MgCdO2 (space group R-3m)
functional: PET-MAD-S 1.6+D3(BJ) (machine-learned potential)
volume: 11.0 Å³/atom

GaAlB2N4 (space group R3m)
functional: GGA-PBEsol
volume: 8.4 Å³/atom

Ag2AlBS4 (space group I-4)
functional: MACE-MPA-0 (machine-learned potential)
volume: 19.0 Å³/atom

Pb4SnS3Se2 (space group Imm2)
functional: r²SCAN
volume: 27.4 Å³/atom

LiSrCuCl3F3 (space group P1)
functional: r2SCAN+D4
remark: not the ground state
volume: 17.2 Å³/atom

Hf3PbO8 (space group Immm), -2% biaxial strain in the (001) plane
functional: GGA-PBEsol
volume: 12.5 Å³/atom

Zr3TiO8 (space group P-43m), -1.6% (001) biaxial strain
functional: AM05
volume: 10.6 Å³/atom

Ba2Pd2SiGe5 (space group Amm2)
functional: OFR2
volume: 20.9 Å³/atom

Te2Se (space group P6_3mc), external pressure of 6 GPa
functional: CHGNet 0.3.0+D3(BJ) (machine-learned potential)
volume: 24.6 Å³/atom

CuNiO2 (space group C2/m), -1% (001) biaxial strain
functional: PET-OMat-S (machine-learned potential)
volume: 9.8 Å³/atom

Fe3Ni3Zn2C2 (space group Fmmm)
functional: r²SCAN
volume: 10.8 Å³/atom

Mn2CoAl (space group F-43m), -1.5% (110) biaxial strain
functional: r2SCAN+rVV10
remark: doubtful: the run may have ended in a false, metastable or unconverged electronic or spin state
volume: 12.5 Å³/atom